With transition-state theory on r2SCAN-D4//PBE0-D3(BJ), we obtain for the gas-phase reaction Sc(OtBu)3 + H2O → Sc(OH)(OtBu)2 + tBuOH (remark: not checked against measurements; the saddle lies below the separated products; the reactants first form a complex; the barrier from the reactants' complex may be much higher) a log10 of the rate per molecule in s⁻¹ under 100 Pa of the co-reactant (200 °C) of 6.8 and a log10 of the rate per molecule in s⁻¹ under 100 Pa of the co-reactant (400 °C) of 6.7. With transition-state theory on ωB97M-V//PBE0-D3(BJ), we obtain for the gas-phase reaction Ta(NMe2)5 + H2S → Ta(NMe2)4(SH) + HNMe2 (remark: not checked against measurements; the barrier from the reactants' complex may be much higher) a log10 of the rate per molecule in s⁻¹ under 100 Pa of the co-reactant (200 °C) of -0.4, a log10 of the rate per molecule in s⁻¹ under 100 Pa of the co-reactant (300 °C) of 0.0 and a log10 of the rate per molecule in s⁻¹ under 100 Pa of the co-reactant (400 °C) of 0.3. Calculations on the gas-phase reaction W(OMe)6 + NH3 → W(NH2)(OMe)5 + MeOH with transition-state theory on ωB97M-V//PBE0-D3(BJ) (remark: not checked against measurements; the barrier from the reactants' complex may be much higher) yield a log10 of the rate per molecule in s⁻¹ under 100 Pa of the co-reactant (200 °C) of -8.8, a log10 of the rate per molecule in s⁻¹ under 100 Pa of the co-reactant (300 °C) of -7.0 and a log10 of the rate per molecule in s⁻¹ under 100 Pa of the co-reactant (400 °C) of -5.7. Calculations on the gas-phase reaction SiH2Br2 + NH3 → SiH2Br(NH2) + HBr with transition-state theory on ωB97M(2)//PBE0-D3(BJ) (remark: not checked against measurements; the barrier from the reactants' complex may be much higher) yield a log10 of the rate per molecule in s⁻¹ under 100 Pa of the co-reactant (200 °C) of -0.7, a log10 of the rate per molecule in s⁻¹ under 100 Pa of the co-reactant (300 °C) of -0.2 and a log10 of the rate per molecule in s⁻¹ under 100 Pa of the co-reactant (400 °C) of 0.2. With transition-state theory on ωB97M(2)//PBE0-D3(BJ), we obtain for the gas-phase reaction MoI3 + NH3 → MoI2(NH2) + HI (remark: not checked against measurements; the barrier from the reactants' complex may be much higher) a log10 of the rate per molecule in s⁻¹ under 100 Pa of the co-reactant (200 °C) of -5.2, a log10 of the rate per molecule in s⁻¹ under 100 Pa of the co-reactant (300 °C) of -3.7 and a log10 of the rate per molecule in s⁻¹ under 100 Pa of the co-reactant (400 °C) of -2.6. Calculations on the gas-phase reaction Bi(NEt2)3 + NH3 → Bi(NH2)(NEt2)2 + HNEt2 with transition-state theory on PBE0-D3(BJ) (remark: not checked against measurements; the barrier from the reactants' complex may be much higher) yield a log10 of the rate per molecule in s⁻¹ under 100 Pa of the co-reactant (200 °C) of -3.4, a log10 of the rate per molecule in s⁻¹ under 100 Pa of the co-reactant (300 °C) of -2.5 and a log10 of the rate per molecule in s⁻¹ under 100 Pa of the co-reactant (400 °C) of -1.7. With transition-state theory on PBE0-D3(BJ), we obtain for the gas-phase reaction Sn(hmds)2 + HF → SnF(hmds) + SiMe3(NHSiMe3) (hmds: bis(trimethylsilyl)amido) (remark: not checked against measurements; the reactants first form a complex; the barrier from the reactants' complex may be much higher) a log10 of the rate per molecule in s⁻¹ under 100 Pa of the co-reactant (200 °C) of 6.1, a log10 of the rate per molecule in s⁻¹ under 100 Pa of the co-reactant (300 °C) of 5.4 and a log10 of the rate per molecule in s⁻¹ under 100 Pa of the co-reactant (400 °C) of 5.0. With transition-state theory on CCSD(T)//PBE0-D3(BJ), we obtain for the gas-phase reaction SiMe(NMe2)3 + HF → SiMeF(NMe2)2 + HNMe2 (remark: not checked against measurements; the barrier from the reactants' complex may be much higher) a log10 of the rate per molecule in s⁻¹ under 100 Pa of the co-reactant (200 °C) of -1.2, a log10 of the rate per molecule in s⁻¹ under 100 Pa of the co-reactant (300 °C) of -0.6 and a log10 of the rate per molecule in s⁻¹ under 100 Pa of the co-reactant (400 °C) of -0.2.